[r²SCAN+SOC] orthorhombic Ga₃Sc₄Si [Pmm2]: density of states within about 0.4 eV of the Fermi energy = 0.663 states/eV per atom
[r²SCAN+D3(BJ)] hexagonal C₁₂Ca [P6/mmm], freestanding sheet, 3 layers: work function φ = 3.50 eV
[r2SCAN meta-GGA] orthorhombic Cu₂V [Cmcm]: density of states within about 0.4 eV of the Fermi energy = 0.755 states/eV per atom
[r²SCAN+SOC] cubic AgScZn₂ [Fm-3m], (110) surface, 18.0 Å film (remark: doubtful: it includes the strain energy of another functional's geometry): surface formation energy = 1.27 J/m^2
[HISS] tetragonal Fe₂SnU₂ [P4/mbm], (100) surface, 10.8 Å film: density of states within about 0.2 eV of the Fermi energy = 0.597 states/eV per atom
[HSE12] rhombohedral NbNi₃ [R-3m], (0001) surface, 19.2 Å film: density of states within about 0.2 eV of the Fermi energy = 0.235 states/eV per atom
[r²SCAN+rVV10] tetragonal GeNi₂Pd₂Si [P4mm]: density of states within about 0.4 eV of the Fermi energy = 0.190 states/eV per atom
[r²SCAN+D3(BJ)] cubic CuMgPtSc [F-43m], neutral antisite Pt on the Mg sublattice, 32-atom cell, from the pure elements: E_form = 0.03 eV
[HSE06 hybrid DFT] hexagonal Hf₃N₄Sr [P6₃/mmc], O replacing N (6-fold site), 1 in 24 (remark: doubtful: it includes the strain energy of another functional's geometry): energy of substitution = -1.30 eV
[DFT (PBEsol)] rhombohedral P₄Sn₃ [R-3m], (11-20) surface, 6.1 Å film: surface formation energy = 0.55 J/m^2
[SOGGA11] orthorhombic CuGe₂Ni₅ [Pbam], Bi replacing Ge, 1 in 8 (remark: doubtful: it includes the strain energy of another functional's geometry): energy of substitution = 1.34 eV
[HSE06 hybrid DFT] monoclinic CoCu₁₀Ni₃ [C2]: calculated electronic band gap = 0.00 eV
[r2SCAN meta-GGA] tetragonal FeNiSn₂V₂ [I-42d]: enthalpy of formation = -0.04 eV atom⁻¹
[r²SCAN+SOC] HfZrCS [P-6m2], neutral S vacancy (next to 6 Zr), 32-atom cell: density of states within about 0.4 eV of the Fermi energy = 0.254 states/eV per atom
[HSE06 hybrid DFT] trigonal AlGe₂InSr [P3m1], (11-20) surface, 8.7 Å film: calculated electronic band gap = 0.37 eV
[r2SCAN meta-GGA] VCo3Ni4 [I4/mmm], (100) surface, 6.9 Å film (remark: doubtful): work function φ = 4.53 eV
[MS-B86bl] triclinic N₄ZnZr₈ [P-1], neutral N vacancy defect, 26-atom cell, from the pure elements (remark: doubtful: it includes the strain energy of another functional's geometry): E_form = 3.68 eV
[DFT (PBEsol)] K2VBr6 [Fm-3m] (remark: without LO-TO splitting): maximum zone-center phonon frequency (no LO-TO splitting) = 250 cm⁻¹
[DFT (PBEsol)] tetragonal Mg₅Sc₄ [I4/mmm] (remark: doubtful: the average over energy may be far from the value at the Fermi level itself, and can even change the other way): density of states within about 0.4 eV of the Fermi energy = 1.015 states/eV per atom
[r2SCAN meta-GGA] Sc8PdCu2 [C2/m], (110) surface, 4.5 Å film: density of states within about 0.2 eV of the Fermi energy = 1.507 states/eV per atom
[DFT (PBEsol)] YSc3In2N6 [C2]: bulk modulus B_0 = 191 GPa
[MS-PBEl] PtTe [R-3m], Sn substituting for Pt, 1 in 14: density of states within about 0.4 eV of the Fermi energy = 0.450 states/eV per atom
[SevenNet-l3i5 (machine-learned potential)] Rh8Cu [I4/mmm] (remark: without LO-TO splitting): maximum zone-center phonon frequency (no LO-TO splitting) = 200 cm⁻¹
[HSE06 hybrid DFT] monoclinic Cu₂HfS₂Se [C2/m], (001) surface, 13.3 Å film: calculated lowest direct bandgap = 1.549 eV